gas-phase dissociative electron attachment e⁻ + SbH2(OMe) → SbH2⁻ + OCH3 | PBE0-D3(BJ)//ωB97X-D3(BJ) (remark: not checked against measurements) | 0 K thermochemical threshold energy: 1.24 eV
gaseous WBr, name: tungsten monobromide | PBE0-D3(BJ)//ωB97X-D3(BJ) (remark: not checked against measurements; includes a large, rough spin-orbit shift; a ground state's spin is unsure) | EA (adiabatic): 1.40 eV | vertical detachment energy (VDE) of the anion: 1.47 eV
gas-phase reaction InH2(OiPr) → InH + iPrOH | transition-state theory on ωB97M(2)//PBE0-D3(BJ) (remark: not checked against measurements) | log10 k_uni (s⁻¹) in the high-pressure limit at 200 °C: -7.4 | log10 k_uni (s⁻¹) in the high-pressure limit at 300 °C: -3.8 | log10 k_uni (s⁻¹) in the high-pressure limit at 400 °C: -1.2
ion-pair production in the gas phase (e + NiOI → NiO⁺ + I⁻ + e) | B2GP-PLYP-D3(BJ)//ωB97X-D3(BJ) (remark: not checked against measurements) | 0 K thermochemical threshold energy: 8.03 eV
MgO (Fm-3m), Mn on Mg's site, in its lowest form at each charge | DD-r²SCAN (remark: the supercell may bias an open shell's anisotropy; not checked against measurements) | diagonal component of the isotropic elastic dipole tensor, P_11 = P_22 = P_33 (charge state +2, E_F at VBM, positive for lattice expansion): 0.2 eV
Cu adatom on a freestanding 1T-phase HfS2 monolayer | DFT-HSE06 (remark: a carrier spreads over the cell; such sites, shapes and spins missed their lab check) | net magnetic moment from spin at q = 0: 1 μ_B | d_min(Cu–S) in charge state 0: 2.24 Å | Cu atom height h relative to the outer atomic plane of the sheet at charge 0: 0.61 Å | Bader charge of Cu for the defect in charge state 0: 0.47 e
cleavage of the Si-N bond in Si(NH2)2(OH)-NHSiH3 (a Si3N4 model cluster) by aqueous F⁻, 3 extra explicit H2O, [etchant] = 1 M, associative pathway | LC-ωPBE-D3(BJ)/SMD//B3LYP-D4 (remark: this method missed its lab check) | ΔG of the reactant complex vs. separated reactants (25 °C): 30.7 kJ mol⁻¹ | ΔG‡(TS1) vs. separated reactants (Si–F formation, 25 °C): 57.4 kJ mol⁻¹ | Gibbs energy change from the separated reactants to the first intermediate (adduct) at 25 °C: 44.5 kJ mol⁻¹ | G_rel of the 2nd TS (H transfer, 25 °C, reference: reactants at infinite separation): 74.2 kJ mol⁻¹ | Gibbs free energy of the second intermediate (adduct) relative to the separated reactants at 25 °C: 69.2 kJ mol⁻¹ | Gibbs free energy change from the isolated reactants to the third transition state (coupled Si-N cleavage and H transfer) at 25 °C: 76.1 kJ mol⁻¹
Si-I, Ru interstitial, charge +1, spin 1/2, about D2d symmetry, nucleus: Si with 4 Si at 2.35 Å, 5.95 Å from the atom with the most spin, mean of 4 alike | PBEsol on HSE06 geometries | integrated spin magnetization in the atom's Voronoi volume: 0.007 electrons
ZnInGaO4 (R3m), As on Zn's site, ordered model, charge +1, no free-carrier scattering, 1e20 defects/cm³, averaged over directions | PBEsol (partly with r²SCAN force constants) + T-matrix and Boltzmann transport (remark: the same calculation in r2SCAN missed its lab check on dopants that give free carriers; the defect's scattering is probably a little low; the real, disordered material conducts heat much less well; probably a little high, from the phonon mesh; rough, as it relaxed to another structure than r2SCAN's; that move may be an artifact of one k-point) | drop in κ_lat at room temperature: 39 % | added lattice thermal resistivity Δ(1/κ_L) at room temperature: 28 m K/kW
SiCl2CH3 adsorbate on TaSi2(10-12), Si-terminated | RPBE//rev-vdW-DF2 (remark: the same calculation in rev-vdW-DF2 missed its lab check) | ΔE_form (ref. CH4(g), SiH4(g), HCl(g), H2(g)): -1.13 eV
Mo(110), with half a layer of O in threefold hollows (2×1), C atom (bonded to 3 H and Si; one of 3 alike) of intact adsorbed SiMe3Cl, coverage 0.89 per nm² | r²SCAN ΔSCF on r²SCAN+rVV10 geometries (remark: its lab check passed, but had no case like this; at best metastable, as a reacted form is lower; the hole is probably overscreened in this small cell) | C 1s binding energy (referenced to the Fermi level, calibrated to one measured line): 284.40 eV
reactant complex for the gas-phase reaction of Si(CH3)3(OCH3) with B(OH)(OSiH3)2 to give Si(CH3)3(OB(OSiH3)2) and CH3OH, singlet; second reactant: a molecular model of boron's hydroxyl; surface modeled: silica | ωB97X-D3(BJ) | Si-O bond length (bond that breaks during the reaction): 1.68 Å | MBO of the Si–O bond that breaks in the reaction: 0.98 | H-O bond length (bond that breaks during the reaction): 0.98 Å | MBO of the H–O bond that breaks in the reaction: 0.89 | separation of the silicon and oxygen atoms between which the reaction forms a bond: 3.84 Å | Si-O MBO (bond formed on reaction): 0.00